First-principles data

1. rock-salt zirconium mononitride [Fm-3m, No. 225]: PBEsol density of states within about 0.2 eV of the Fermi level 0.328 states/eV per atom, mean Fermi velocity 10.30 10⁵ m/s
2. simple cubic elemental antimony, external pressure of 1 GPa: r²SCAN (remark: doubtful) density of states within about 0.2 eV of the Fermi level 0.446 states/eV per atom
3. vanadium(IV) sulfide (VS2) [P-3m1, No. 164]: WC density of states within about 0.2 eV of the Fermi level 0.678 states/eV per atom, mean Fermi velocity 3.462 10⁵ m/s
4. In3GaN3As [Pm, No. 6], -1.2% strain applied along the [100] axis: PBEsol density of states within about 0.2 eV of the Fermi level 0.117 states/eV per atom, energy relative to the unstrained cell 1.368 meV/atom, uniaxial stress, positive in tension -2.067 GPa
5. ordered W0.5Mo0.5N [P-3m1, No. 164], under biaxial strain of -1.5% in the (0001) plane: PBE density of states within about 0.2 eV of the Fermi level 0.451 states/eV per atom, mean Fermi velocity 7.266 10⁵ m/s, energy relative to the unstrained cell 9.953 meV/atom, mean in-plane stress, positive in tension -10.69 GPa
6. TiZrNTe2, sheet, +0.75% biaxial strain in its plane: PBE density of states within about 0.2 eV of the Fermi level 0.382 states/eV per atom, energy relative to the unstrained cell 1.626 meV/atom, mean in-plane stress, positive in tension 1.534 N/m
7. HfNbC2 [P4/mmm, No. 123], +4.5% biaxial strain parallel to (001), zero out-of-plane strain: PBE density of states within about 0.2 eV of the Fermi level 0.311 states/eV per atom, mean Fermi velocity 6.892 10⁵ m/s, energy relative to the unstrained cell 90.42 meV/atom, mean in-plane stress, positive in tension 24.04 GPa
8. SbGaNP [Pm, No. 6]: r²SCAN+D4 density of states within about 0.2 eV of the Fermi level 0.094 states/eV per atom
9. Ta2V3CN4 [P3m1], +2.4% biaxial strain in the (10-10) plane: revPBE density of states within about 0.2 eV of the Fermi level 0.394 states/eV per atom
10. zirconium sulfocarbide MAX phase: PBEsol density of states within about 0.2 eV of the Fermi level 0.194 states/eV per atom
11. PtNiGe2 [Pmn2_1, No. 31], under +5.4% shear between [010] and [001]: PBEsol density of states within about 0.2 eV of the Fermi level 0.303 states/eV per atom, energy relative to the unstrained cell 13.16 meV/atom, shear stress 5.265 GPa
12. In4AsN3 [Cm]: r²SCAN density of states within about 0.2 eV of the Fermi level 0.090 states/eV per atom
13. L12 MnPd3: WC density of states within about 0.2 eV of the Fermi level 1.017 states/eV per atom, spin polarisation near the Fermi level -0.87 %, largest spin moment on one atom 3.741 μB [measured: MnPd3 (tetragonal, I4/mmm): ordered moment 4.1 μB (for Mn, 77 K)]
14. Cu3Au-type MnNi3: vdW-DF-cx density of states within about 0.2 eV of the Fermi level 1.146 states/eV per atom, mean Fermi velocity 2.194 10⁵ m/s, spin polarisation near the Fermi level 7.78 %, largest spin moment on one atom 3.043 μB [measured: ordered moment 3.18 μB (Cu3Au type, ordered, for Mn, 298 K, neutron diffraction)]
15. CrWB2 [Amm2, No. 38], under biaxial strain of +2.4% in the (100) plane: LDA density of states within about 0.2 eV of the Fermi level 0.659 states/eV per atom, mean Fermi velocity 3.809 10⁵ m/s, energy relative to the unstrained cell 21.37 meV/atom, mean in-plane stress, positive in tension 14.90 GPa
16. D019 MoRh3: PBE density of states within about 0.2 eV of the Fermi level 0.846 states/eV per atom
17. PbCdSnTe4 [R3m, No. 160], -4.5% strain applied along the [0001] axis: PBE density of states within about 0.2 eV of the Fermi level 0.543 states/eV per atom
18. WP2 [C2/m]: PBEsol density of states within about 0.2 eV of the Fermi level 0.292 states/eV per atom
19. Ge2SbGaTe5 [P3m1, No. 156], under biaxial strain of -0.8% in the (0001) plane: rev-vdW-DF2 density of states within about 0.2 eV of the Fermi level 0.319 states/eV per atom, energy relative to the unstrained cell 0.854 meV/atom, mean in-plane stress, positive in tension -0.559 GPa
20. CaBe2Ge2-type SrPt2As2, ε = +1.5% along [100], all other strain components zero: PBEsol (remark: doubtful: the k-mesh, or the interpolation on it, may be too coarse) density of states within about 0.2 eV of the Fermi level 0.617 states/eV per atom
21. AgCu4NiSn2 [Pm], -0.8% biaxial strain in the (010) plane: PBEsol density of states within about 0.2 eV of the Fermi level 0.339 states/eV per atom, energy relative to the unstrained cell 1.055 meV/atom, mean in-plane stress, positive in tension -1.318 GPa
22. Ag3In4 [I4/mmm, No. 139]: PBE density of states within about 0.2 eV of the Fermi level 0.322 states/eV per atom
23. CoNi2Si6 [I4/mmm, No. 139], under +6.75% shear between [001] and [100]: RPBE density of states within about 0.2 eV of the Fermi level 0.185 states/eV per atom
24. CaPbRu2O6 [P4/mmm, No. 123]: PBE density of states within about 0.2 eV of the Fermi level 0.444 states/eV per atom, spin polarisation near the Fermi level -4.67 %, largest spin moment on one atom 1.281 μB